Task: estimate the r²SCAN result for hexagonal V₃Na₂S₆Te in P6̄2m, #189 (remark: doubtful: the average over energy may be far from the value at the Fermi level itself, and can even change the other way).
Answer: density of states within about 0.4 eV of the Fermi level 0.417 states/eV per atom

Q: What does LDA give for monoclinic Ni₅Ge₃ in C2/c, #15?
A: The density of states within about 0.4 eV of the Fermi level is 0.507 states/eV per atom.

Task: estimate the LDA result for Ge2SbGaTe5 in P3m1 (P3m1 order with 20% unlike pairs).
Answer: density of states within about 0.4 eV of the Fermi level 0.330 states/eV per atom

Q: What does r²SCAN give for W2TiTaO8 in Cm (on the lattice of W2TiVO8)?
A: The density of states within about 0.4 eV of the Fermi level is 0.169 states/eV per atom.